Within DFT-HSE06, Co5Li (space group P4/mmm) is found to have a volume of 12.0 Å³/atom.